First-principles data

Within VASP (PBEsol with hybrid band edges), the 4H polytype of SiC containing 10^19.4 Al atoms/cm³ and 10^19.4 Ge atoms/cm³ as dopants after growth at 1700 °C in a 10^−1 bar hydrogen ambient with anion share 0.9 (remark: hydrogen from H2 or its compound with the anion, whichever gives it the lower chemical potential) is found to have a log10 of the holes per cm³ of 17.02, a log10 of the compensating charge per cm³ of 16.48 and a supersaturation of -0.146 eV. Within r2SCAN meta-GGA, NaBa2CaH7 (P1) is found to have a density of 3.10 g/cm³, an energy above competing phases of 86 meV/atom and a cohesive energy of 2.64 eV/atom. Within r2SCAN-D4, Mg-MOF-74 with Ni substituted at 1 of the six metal sites and F on the linker rings is found to have a binding of PH3 of 95.1 kJ/mol, a density of 1.10 g/cm³, a largest sphere that fits of 11.1 Å and a largest sphere that passes of 9.7 Å. A (001)-oriented surface of YOsSi (P4/nmm) was studied in RPBE, where its barrier to splitting gaseous H2 in RPBE equals 0.29 eV, its barrier to splitting adsorbed H2 in RPBE equals 0.35 eV, its transition-state energy for splitting H2 in RPBE equals 0.29 eV, its adsorption energy of whole H2 in RPBE equals -0.06 eV and its energy of H2's fragments side by side in RPBE equals -0.21 eV. Within our DFT code (r2SCAN, Freysoldt), complex of a 4-fold coordinated vacancy with neighboring Sn and Sc atoms in Y₂O₃ for Δμ(O) = −2 eV is found to have a depth of the first electron of 2.86 eV and an optical depth of the first electron of 4.36 eV. Within our DFT code (PBEsol), HfO2: the (−111) surface of monoclinic HfO2 with 1 N and 3 H added, and 2 O removed, structure 8a577f is found to have an energy from the start of -1.92 eV. Within HSE06+D3, CuAlSiSe₄ (I-4) is found to have a calculated least direct gap of 3.18 eV and a density of 4.66 g/cm³. In experiments on CuAlSiSe4 (tetragonal), the density is 4.23 g/cm³. The Hᵢ defect in NiB (Cmcm) was studied in DFT (PBEsol), where its binding energy of one added H atom equals -1.33 eV, its volume that one added H atom takes up equals 3.1 Å³ and its change of the cell's net moment with one H atom added equals 0.00 μB. GaAs: GaAs with 3 As added, in charge state −1, structure b91587 was studied in r2SCAN meta-GGA, where its energy from the start equals -1.34 eV. A (100)-oriented surface of AuOF (P2₁/c) was studied in r2SCAN+rVV10, where its semilocal ionisation energy equals 8.63 eV and its semilocal electron affinity equals 7.43 eV. HfNi₂Si₂ (I4/mmm) was studied in DFT (PBEsol), where its volume equals 13.2 Å³ per atom. SnSe, doped with 10^19.68 cm⁻³ Tl, grown at 600 °C with anion share 1 was studied in HSE (33% exact exchange), where its acceptor level equals 0.00324 eV.